Simulation summary

With HSE, we obtain for the H interstitial at Si3N4/polar GaN interfaces (0.0 Å into the amorphous Si3N4 from interface 2, the N face, (000-1), of GaN against Si3N4, bonded to 1 N at charge +1, bonded to 1 N at charge -1) (remark: one site in one model; the defect moves or rebonds away from this site; the H stays a proton, with its electrons on the stack's own atoms; this method missed its lab check) a transition level above valence band of GaN (+1/-1) of 1.99 eV, a transition level below conduction band of GaN (+1/-1) of 1.22 eV, a transition level above valence band of amorphous Si3N4 (+1/-1) of 1.70 eV and a transition level below conduction band of amorphous Si3N4 (+1/-1) of 2.74 eV.
Calculations on the CsCl-type RuAl(110) / about 10 Å of melt-quenched Ta3SiN2 / CsCl-type RuAl(110) junction (lowest-energy structure of 3 small-cell samples, stack written from bottom to top, close-packed directions parallel) with r²SCAN (remark: a learned potential made the glass) yield a net Bader charge per area of the lower RuAl of -2.5 e/nm², a net Bader charge per area of the Ta3SiN2 of 4.9 e/nm² and a net Bader charge per area of the upper RuAl of -2.4 e/nm².
Calculations on a Ga atom (neighbours O at 1.83, 1.87 and 1.94 Å; H at 1.56 Å; nearest metal Zn at 2.85 Å; 1.56 Å from the defect) at an O vacancy holding two H (charge 0; as two H on metals; the missing O was bonded to 3 Ga; nearest metals Ga at 1.6 Å, Ga at 2.2 Å, Ga at 3.1 Å, Zn at 3.2 Å and Ga at 3.3 Å) in a-GaZnO (Ga:Zn = 2:1) with LAK on r2SCAN geometries (remark: such values missed their lab check; a learned potential made the glass) yield a quadrupole coupling C_Q of ⁷¹Ga of 26.5 MHz and a field-gradient asymmetry η of 0.81.
Calculations on the ReO2⁻ + Cl dissociation channel of electron attachment to an isolated ReO2Cl molecule with B2GP-PLYP-D3(BJ)//ωB97X-D3(BJ) (remark: not checked against measurements) yield a thermochemical threshold energy at 0 K of 2.49 eV.